Calculated properties

Compound & Case & Method & Remark & Initial-state chemical shift of the O 1s binding energy from its mean in the defect-free film [eV] & O 1s binding energy shift without final-state effects, relative to the same atom in the absence of the defect [eV] \\
\hline
amorphous-phase InGaZnO$_4$ & O atom (bonded to 2 In, 1 Ga and 1 Zn; 3.78 Å from the defect) at interstitial H (charge -1; as H on metal; nearest metals Zn at 1.8 Å, Ga at 1.8 Å, In at 2.1 Å, In at 2.7 Å and Zn at 3.1 Å) & r2SCAN & not checked against measurements; a learned potential made the glass; usually not the lowest form at this charge; without the cell's charged background, about 0.2 eV higher per unit of positive charge; with the core hole its sign may differ & -0.10 & -0.27 \\